Simulation summary

1. a bilayer of HfSSe (S-Hf-Se from the bottom) on GaSe in AbbA BaC stacking, sites lettered from the bottom, anions in capitals, strained to a common lattice: DFT-LDA (remark: not checked against measurements) energy of the valence band top measured from the vacuum level above -5.958 eV, conduction band edge Ec relative to the vacuum level on the upper side -5.313 eV
2. a bilayer of H-MoSeTe (Se-Mo-Te from the bottom) in AbA BaB stacking, sites lettered from the bottom, anions in capitals: rev-vdW-DF2 with spin-orbit coupling (remark: not checked against measurements) VBM at K relative to the vacuum level above -4.327 eV, VBM weight on layer 1 from the bottom 98 %, VBM weight on layer 2 from the bottom 2 %, CBM energy at 0.58 of the distance from Γ to K, referenced to the top-surface vacuum level -3.654 eV, proportion of the conduction-band-edge state localised in layer 1 from the bottom 12 %, proportion of the conduction-band-edge state localised in layer 2 from the bottom 88 %
3. a bilayer of GaSe-type Ga2SSe (S-Ga-Ga-Se from the bottom) on ZrS2 in AbC BaaB stacking, sites lettered from the bottom, anions in capitals, strained to a common lattice: HSE06 on r2SCAN+rVV10 geometries (remark: not checked against measurements) VB maximum position w.r.t. the vacuum above the slab (at 0.17 of the Γ→K segment) -6.352 eV, VBM weight on layer 1 from the bottom 10 %, VBM weight on layer 2 from the bottom 90 %, CBM energy at the M point referenced to the top-surface vacuum level -4.925 eV, proportion of the conduction-band-edge state localised in layer 1 from the bottom 99 %, proportion of the conduction-band-edge state localised in layer 2 from the bottom 1 %
4. a 6-layer stack of BN in Ab Ca Ab Ca Ab Bc stacking, sites lettered from the bottom, anions in capitals: optB86b-vdW (remark: not checked against measurements) energy of the valence band top measured from the vacuum level above -5.764 eV, conduction band edge Ec relative to the vacuum level on the upper side -1.530 eV